Calculated properties

Task: estimate the DFT-PBEsol result for Ta3V3RhNi (space group R3).
Answer: longitudinal speed of sound in a polycrystal 5.436 km/s, transverse speed of sound in a polycrystal 2.888 km/s and elastic Debye temperature 393.6 K

Q: What does HSEsol give for the (110) surface of Ni3Sn2Sb (space group Cmcm) (5.9 Å film) (remark: doubtful: it includes the strain energy of another functional's geometry)?
A: The surface energy is 1.38 J/m2.

Task: estimate the r2SCAN+SOC result for Mg₇In (space group C2/m).
Answer: density of states within about 0.4 eV of the Fermi level 0.384 states/eV per atom

Q: What does DFT-r2SCAN give for a substitutional I impurity at the Te site (ITe) (site 3 of 4) in HgZn₂SeTe₂ (space group Cm) (12.5% I doping)?
A: The lattice constant a is 22.56 Å, the lattice constant b is 4.339 Å, the lattice constant c is 7.642 Å, the mean distance from the doped site to its 4 nearest neighbours is 2.995 Å and the change in volume per atom is 2.461 %.

Task: estimate the HSEsol result for a (10-10)-oriented surface of Y₃PtPd₂Sn₃ (space group P-62m) (d_slab = 19.3 Å).
Answer: calculated band gap 0.00 eV

Task: estimate the DFT-PBEsol result for a substitutional F impurity at the O site (FO) in H₄CrO₂Cl₂ (space group C2/m) (1 out of 6) (remark: not the ground state; doubtful: the cell's symmetry or starting geometry may have kept it from a lower structure).
Answer: calculated widest gap near the Fermi level 0.619 eV and calculated gap between filled and empty levels 0.000 eV

Task: estimate the DFT-r2SCAN result for a substitutional Sn impurity at the Ga site (SnGa) (site 1 of 2) in ZnGa₄GeN₆ (space group Cm) (1 out of 12).
Answer: lattice constant a 5.569 Å, lattice constant b 9.653 Å, lattice constant c 5.226 Å, mean distance from the doped site to its 4 nearest neighbours 2.113 Å and change in volume per atom 2.743 %

Task: estimate the DFT-r2SCAN result for a substitutional Bi impurity at the Te site (BiTe) in K₃NbSe₂Te₂ (space group Fmm2) (1 out of 8).
Answer: calculated gap between filled and empty levels 0.371 eV

Task: estimate the DFT-PBEsol result for a neutral Pd-on-Sc antisite (14-fold site) in Sc4PdAu2Ga (space group R-3m) (32-atom cell, from the pure elements).
Answer: formation energy 0.25 eV

Q: What does vdW-DF3-opt2 give for YScTi₂V₂Ir₄ (space group C222)?
A: The volume is 18.0 Å³/atom.

Task: estimate the DFT-r2SCAN result for a substitutional Si impurity at the Al site (SiAl) in Ti₂IrPtCu₂Al₂ (space group P-4m2) (1 out of 8).
Answer: density of states within about 0.4 eV of the Fermi level 0.467 states/eV per atom

Q: What does DFT-HSE06 give for Ca₃ZnO₄ (space group Pmn2₁)?
A: The lattice constant a is 7.640 Å, the lattice constant b is 6.627 Å and the lattice constant c is 4.794 Å.

Q: What does DFT-HSE06 give for a neutral O-site vacancy (VO) (site 1 of 4) in NaNpCO₅ (space group Pmn2₁) (periodic cell with 32 atoms) (remark: doubtful)?
A: The calculated widest gap near the Fermi level is 3.697 eV.

Task: estimate the MS0 result for Ti₃Ge₂ (space group P4/mbm) (remark: doubtful: it includes the strain energy of another functional's geometry).
Answer: formation energy -0.72 eV/atom

Task: estimate the v2-sregTM result for a (10-10)-oriented surface of δ-Pd₂Al₃ (d_slab = 10.9 Å).
Answer: calculated band gap 0.00 eV

Task: estimate the DFT-PBEsol result for the (100) surface of TlSbO4 (space group Cmmm) (13.7 Å film).
Answer: mean distance to the nearest neighbour 2.024 Å, distance between the film's outermost nuclei 13.43 Å and shortest distance between two atoms 1.916 Å